Calculated properties

[hybrid DFT (HSE06)] Ti5Ge [P-62m]: density of states within about 0.2 eV of the Fermi level = 0.750 states/eV per atom
[HSE06+D3(BJ)] ordered In₀.₇₅Ga₀.₂₅Se₀.₇₅S₀.₂₅ [R3m, No. 160], shear strain of +1.2% between the [112̄0] and [0001] directions: computed band gap = 1.29 eV
[DFT (r2SCAN)] Ca₂CrO₄ [I4/mmm, No. 139]: density of states within about 0.2 eV of the Fermi level = 0.354 states/eV per atom, spin polarisation near the Fermi level = 100 %, largest spin moment on one atom = 1.942 μB
[DFT (LDA)] Y2AlCo3 [R-3m]: density of states within about 0.2 eV of the Fermi level = 0.925 states/eV per atom
[DFT-PBEsol] Cu₂ZnSiSSe₃ [Cm, No. 8], Cm ordering, 50% unlike pairs: energy of formation = -0.43 eV/atom
[HLE16] CS₂ [P4₂/mnm, No. 136] (remark: doubtful): hole mass (harmonic mean over directions) = 1.530 m_e
[DFT (r2SCAN)] LaAu₂O₄ [I4₁/a, No. 88]: density = 10.05 g/cm³, mean distance to the nearest neighbour = 2.146 Å, lattice constant a = 6.152 Å, lattice constant c = 10.43 Å, mean distance from the Au site to its 4 nearest neighbours = 2.086 Å
[r²SCAN+SOC] Zn₂GaMg [Pmma, No. 51], [001] axis strained uniaxially by +1%: density of states within about 0.2 eV of the Fermi level = 0.297 states/eV per atom
[DD-RSH-CAM] In3Al2PSb4 [Cm], +1.5% shear strain between [010] and [001]: computed smallest direct gap = 0.776 eV
[PET-OMAD-S (machine-learned potential)] Sc3O [P6322], +1% biaxial strain in the (0001) plane: volume = 17.4 Å³/atom
[r²SCAN+rVV10] SiGe2C [P3m1]: energy of formation = 0.98 eV/atom
[HLE16] ordered RbO₂I₀.₂₅Cl₀.₇₅ [Imm2, No. 44] (remark: doubtful): mean electron mass = 1.11 m_e
[hybrid DFT (HSE06)] CrRhF₆ [P3̄1c, No. 163], lattice fixed to that of CuRhF₆: largest spin moment on one atom = 2.858 μB
[DFT-PBEsol] Mn₂Co₃Pt₂Ni [I4̄m2, No. 119]: energy of formation = -0.07 eV/atom
[LDA (VWN)] AlMo [C2/m, No. 12]: density of states within about 0.4 eV of the Fermi level = 0.610 states/eV per atom
[DFT (r2SCAN)] chalcopyrite CdGeAs₂: lattice constant a = 5.984 Å, lattice constant c = 11.31 Å, density = 5.494 g/cm³, mean distance to the nearest neighbour = 2.498 Å, shortest distance from Ge to its first shell of neighbours = 2.447 Å, longest distance from Ge to its first shell of neighbours = 2.447 Å; vs lab value: a = 5.943, c = 11.217 Å (tetragonal), density 5.6 g/cm³ (crystalline state)